Simulation summary

| formula | symmetry | case | method | result | experiment |
|---|---|---|---|---|---|
| hexagonal KLi2Sb | P63/mmc | H interstitial defect | r2SCAN, against HSE06's band edges | E_C − E_D 0.86 eV; acceptor level of interstitial hydrogen above the valence-band maximum 0.24 eV; depth of the defect's deepest level from the nearer band edge 0.24 eV | - |
| cubic As4XeKrO6 | F-43m | - | HSE06 | calculated smallest direct gap 5.19 eV | - |
| Ac2AsTe | R-3m | - | PBEsol | mean atomic volume 34.0 Å³ per atom | - |
| tetragonal ZnS (zinc sulfide) | P42/mnm | - | r2SCAN+rVV10 | calculated band-gap energy 2.84 eV | ZnS (phase not stated): band gap = 3.6 eV (bulk) |
| tetragonal Sr5La7Cu12O36 | P-42m | - | r2SCAN | maximum on-site magnetic moment 0.33 μ_B; μ_0M_s 0.00 T; magnitude of the spin polarization at the Fermi level 0.0 %; magnetic energy difference ΔE = E_other − E_FM (lowest-energy other order) -6 meV per magnetic atom | - |
| trigonal Cs2TeO3 (cesium tellurite) | P321 | - | r2SCAN | ΔH_f -1.61 eV atom⁻¹ | - |
| monoclinic TlBiF8 | P21 | - | HSE06 | calculated band-gap energy 3.32 eV | - |
| monoclinic LaRhGe | P21/c | - | r2SCAN | mean atomic volume 21.9 Å³ per atom | - |
| rhombohedral Pb3S2F2 | R-3m | - | r2SCAN+rVV10 | magnetization M 0.00 Bohr magnetons per atom | - |
| Li3Sc4Po8 | P-3m1 | (0001) surface | r2SCAN+rVV10 | surface energy γ 0.18 J/m² | - |
| LaAg2In | Fm-3m | - | PBE | magnetization M 0.00 Bohr magnetons per atom | - |
| tetragonal Al2TeO6 | P42/mnm | - | r2SCAN | mean atomic volume 9.6 Å³ per atom | - |
| surface of HO–Si(O)–CH2–Si–CN dimers strained by +1% | - | - | VASP (PBE, half hole) | N 1s chemical shift -0.86 eV; right-atom Si 2p core level shift 0.92 eV | - |
| +1.5% strained Si(111) with a mixed 2:1 CH3/I termination | - | - | HSE06 | E_vac − E_VBM 4.89 eV; EA 3.87 eV | - |
| B2 thorium monotelluride | - | (110) facet | r2SCAN | workfunction 2.53 eV | - |
| Ca2RuSi | P4/nmm | - | r2SCAN+rVV10 | mean atomic volume 25.7 Å³ per atom | - |
| tetragonal Mg2Ni2Al | I4/mmm | - | r2SCAN | ΔH_f -0.33 eV atom⁻¹ | - |
| monoclinic Tl2CdCl4 | C2/c | - | r2SCAN with spin-orbit coupling | E_g (r2SCAN+SOC) 3.49 eV | - |
| Si: silicon with 1 Li and 1 H added, and 1 Si removed, in charge state −2, structure e9540c | - | - | Our DFT code (PBEsol) | total energy change from the initial state -0.72 eV | - |
| GaCl2 | Pnna | (001) surface, against: Si | r2SCAN+rVV10 | ionization potential (semilocal DFT) 7.29 eV; electron affinity χ from a semilocal functional 3.42 eV | - |
| cubic LuAc2Mg | Fm-3m | (100) facet | r2SCAN | surface energy γ 0.86 J/m² | - |
| rhombohedral KCuSc2S4 | R3m | - | r2SCAN | ΔH_f -1.75 eV atom⁻¹ | - |
| TiC/2.1 nm HfO2/0.7 nm SiO2 (O-plane vacancies: 3, contact-plane vacancies: 4, 2nd plane: 3 N + 1 O) | - | - | Our DFT code (r2SCAN) | threshold voltage V_th -0.386 V; log₁₀ of the leakage current density through the gate stack -2.11 A/cm²; 2D carrier density in the channel 17.0 10¹²/cm²; effective WF 3.82 eV | - |
| orthorhombic CuZnTe2 | Pmc21 | - | PBE | density 5.81 g/cm3; cohesive energy E_c 2.57 eV atom⁻¹; DOS at E_F 0.61 per eV per atom | - |